Simulation summary

compound & symmetry & system & theory & result \\
\hline
elpasolite Rb2NaBiF6 & - & - & the Bethe-Salpeter equation (on r²SCAN's bands) & binding energy of the lowest singlet exciton by the Bethe-Salpeter equation 2.115 eV; height of the first bright exciton above the lowest singlet 0.000 meV; total oscillator strength of the first bright exciton 4.51 per nm³; height of the lowest singlet exciton above the lowest triplet 1108.7 meV \\
KYAs2O7 & C2 & gap: G0W0 & the Bethe-Salpeter equation (on r²SCAN's bands) & binding energy of the lowest singlet exciton by the Bethe-Salpeter equation 1.279 eV; height of the first bright exciton above the lowest singlet 0.000 meV; separation of the lowest singlet from the first that isn't dark 0.000 meV; total oscillator strength of the first bright exciton 0.12 per nm³; best-polarised oscillator strength of the first bright exciton 0.3 per nm³; height of the lowest singlet exciton above the lowest triplet 364.7 meV \\
YBr3 & Cmcm & - & the Bethe-Salpeter equation (on r²SCAN's bands) & binding energy of the lowest singlet exciton by the Bethe-Salpeter equation 0.592 eV; height of the first bright exciton above the lowest singlet 150 meV; total oscillator strength of the first bright exciton 0.14 per nm³; best-polarised oscillator strength of the first bright exciton 0.4 per nm³; height of the lowest singlet exciton above the lowest triplet 29.5 meV \\
Ag2ScInF12 & P-1 & - & the Bethe-Salpeter equation (on r²SCAN's bands) & binding energy of the lowest singlet exciton by the Bethe-Salpeter equation 1.629 eV; separation of the first bright exciton from the lowest singlet 606 meV; total oscillator strength of the first bright exciton 0.83 per nm³; best-polarised oscillator strength of the first bright exciton 2.5 per nm³; height of the lowest singlet exciton above the lowest triplet 522.5 meV \\
Si2PS3 & P2/m & - & the Bethe-Salpeter equation (on r²SCAN's bands) & binding energy of the lowest singlet exciton by the Bethe-Salpeter equation 0.357 eV; separation of the lowest singlet from the first that isn't dark 296 meV; height of the lowest singlet exciton above the lowest triplet 33.3 meV \\
Ag2SiF6 & Fm-3m & - & the Bethe-Salpeter equation (on r²SCAN's bands) & binding energy of the lowest singlet exciton by the Bethe-Salpeter equation 2.033 eV; height of the first bright exciton above the lowest singlet 1781 meV; height of the lowest singlet exciton above the lowest triplet 559.6 meV \\
SO2 & Aea2 & gap: G0W0 & the Bethe-Salpeter equation (on r²SCAN's bands) & binding energy of the lowest singlet exciton by the Bethe-Salpeter equation 3.408 eV; height of the first bright exciton above the lowest singlet 0.000 meV; height of the lowest singlet exciton above the lowest triplet 1164.5 meV \\
NaLi4InO4 & P2/m & - & the Bethe-Salpeter equation (on r²SCAN's bands) & binding energy of the lowest singlet exciton by the Bethe-Salpeter equation 0.703 eV; height of the first bright exciton above the lowest singlet 0.000 meV; total oscillator strength of the first bright exciton 1.44 per nm³; best-polarised oscillator strength of the first bright exciton 4.3 per nm³; height of the lowest singlet exciton above the lowest triplet 163.7 meV \\
K2SnSe3 & P21/c & - & the Bethe-Salpeter equation (on r²SCAN's bands) & binding energy of the lowest singlet exciton by the Bethe-Salpeter equation 0.466 eV; height of the first bright exciton above the lowest singlet 0.000 meV; separation of the lowest singlet from the first that isn't dark 0.000 meV; height of the lowest singlet exciton above the lowest triplet 284.4 meV \\
BaI2 & R3m & gap: HSE06 & the Bethe-Salpeter equation (on r²SCAN's bands) & binding energy of the lowest singlet exciton by the Bethe-Salpeter equation 1.173 eV; height of the first bright exciton above the lowest singlet 496 meV; total oscillator strength of the first bright exciton 0.95 per nm³; best-polarised oscillator strength of the first bright exciton 2.9 per nm³; height of the lowest singlet exciton above the lowest triplet 107.1 meV \\
Li5VSi2O9 & P1 & - & the Bethe-Salpeter equation (on r²SCAN's bands) & binding energy of the lowest singlet exciton by the Bethe-Salpeter equation 3.171 eV; separation of the lowest singlet from the first that isn't dark 501 meV; height of the lowest singlet exciton above the lowest triplet 340.9 meV \\
Cs2ZrI2Cl4 & I4/mmm & - & the Bethe-Salpeter equation (on r²SCAN's bands) & binding energy of the lowest singlet exciton by the Bethe-Salpeter equation 1.283 eV; height of the first bright exciton above the lowest singlet 119 meV; total oscillator strength of the first bright exciton 0.36 per nm³; best-polarised oscillator strength of the first bright exciton 0.5 per nm³; height of the lowest singlet exciton above the lowest triplet 220.3 meV \\
VSbO4 & Pnna & gap: G0W0 & the Bethe-Salpeter equation (on r²SCAN's bands) & binding energy of the lowest singlet exciton by the Bethe-Salpeter equation 0.338 eV; separation of the first bright exciton from the lowest singlet 147 meV; separation of the lowest singlet from the first that isn't dark 78 meV; total oscillator strength of the first bright exciton 0.16 per nm³; best-polarised oscillator strength of the first bright exciton 0.5 per nm³; height of the lowest singlet exciton above the lowest triplet 54.8 meV \\
Sr2ZnWO6 & Fm-3m & - & the Bethe-Salpeter equation (on r²SCAN's bands) & binding energy of the lowest singlet exciton by the Bethe-Salpeter equation 1.084 eV; height of the first bright exciton above the lowest singlet 239 meV; total oscillator strength of the first bright exciton 2.33 per nm³; height of the lowest singlet exciton above the lowest triplet 350.7 meV \\
K2TiO3 & Cmc21 & gap: G0W0 & the Bethe-Salpeter equation (on r²SCAN's bands) & binding energy of the lowest singlet exciton by the Bethe-Salpeter equation 2.307 eV; separation of the lowest singlet from the first that isn't dark 0.000 meV; height of the lowest singlet exciton above the lowest triplet 193.0 meV \\
Ga2BAs2O8(AsO4) & I-4 & gap: G0W0 & the Bethe-Salpeter equation (on r²SCAN's bands) & binding energy of the lowest singlet exciton by the Bethe-Salpeter equation 1.142 eV; height of the first bright exciton above the lowest singlet 93 meV; separation of the lowest singlet from the first that isn't dark 0.000 meV; total oscillator strength of the first bright exciton 0.31 per nm³; best-polarised oscillator strength of the first bright exciton 0.5 per nm³; height of the lowest singlet exciton above the lowest triplet 386.6 meV \\
SnGeOF2 & C2/m & - & the Bethe-Salpeter equation (on r²SCAN's bands) & binding energy of the lowest singlet exciton by the Bethe-Salpeter equation 0.431 eV; height of the first bright exciton above the lowest singlet 80 meV; separation of the lowest singlet from the first that isn't dark 80 meV; height of the lowest singlet exciton above the lowest triplet 554.4 meV \\
ordered Hf0.75Ti0.25O2 & P2 & gap: G0W0 & the Bethe-Salpeter equation (on r²SCAN's bands) & binding energy of the lowest singlet exciton by the Bethe-Salpeter equation 1.019 eV; height of the first bright exciton above the lowest singlet 305 meV; separation of the lowest singlet from the first that isn't dark 0.000 meV; height of the lowest singlet exciton above the lowest triplet 102.6 meV \\
NaAgCrO4 & Pnma & - & the Bethe-Salpeter equation (on r²SCAN's bands) & binding energy of the lowest singlet exciton by the Bethe-Salpeter equation 1.096 eV; height of the first bright exciton above the lowest singlet 7 meV; separation of the lowest singlet from the first that isn't dark 7 meV; total oscillator strength of the first bright exciton 0.11 per nm³; best-polarised oscillator strength of the first bright exciton 0.3 per nm³; height of the lowest singlet exciton above the lowest triplet 233.3 meV \\
Li3LuI6 & C2/m & - & the Bethe-Salpeter equation (on r²SCAN's bands) & binding energy of the lowest singlet exciton by the Bethe-Salpeter equation 0.575 eV; height of the lowest singlet exciton above the lowest triplet 20.0 meV \\
Li2S & Pnma & - & the Bethe-Salpeter equation (on r²SCAN's bands) & binding energy of the lowest singlet exciton by the Bethe-Salpeter equation 0.481 eV; height of the first bright exciton above the lowest singlet 243 meV; separation of the lowest singlet from the first that isn't dark 243 meV; total oscillator strength of the first bright exciton 10.74 per nm³; best-polarised oscillator strength of the first bright exciton 32.2 per nm³; height of the lowest singlet exciton above the lowest triplet 143.5 meV \\
CsRbCa2F6 & Fm-3m & - & the Bethe-Salpeter equation (on r²SCAN's bands) & binding energy of the lowest singlet exciton by the Bethe-Salpeter equation 1.439 eV; height of the first bright exciton above the lowest singlet 142 meV; separation of the lowest singlet from the first that isn't dark 142 meV; total oscillator strength of the first bright exciton 14.15 per nm³; best-polarised oscillator strength of the first bright exciton 14.1 per nm³; height of the lowest singlet exciton above the lowest triplet 220.3 meV \\
NH4SnF3 & Cm & - & the Bethe-Salpeter equation (on r²SCAN's bands) & binding energy of the lowest singlet exciton by the Bethe-Salpeter equation 1.582 eV; height of the first bright exciton above the lowest singlet 0.000 meV; separation of the lowest singlet from the first that isn't dark 0.000 meV; total oscillator strength of the first bright exciton 3.47 per nm³; best-polarised oscillator strength of the first bright exciton 10.4 per nm³; height of the lowest singlet exciton above the lowest triplet 1874.9 meV \\
Rb2Ge2O5 & R32 & gap: G0W0 & the Bethe-Salpeter equation (on r²SCAN's bands) & binding energy of the lowest singlet exciton by the Bethe-Salpeter equation 1.199 eV; height of the first bright exciton above the lowest singlet 0.000 meV; separation of the lowest singlet from the first that isn't dark 0.000 meV; total oscillator strength of the first bright exciton 0.71 per nm³; best-polarised oscillator strength of the first bright exciton 1.1 per nm³; height of the lowest singlet exciton above the lowest triplet 296.9 meV \\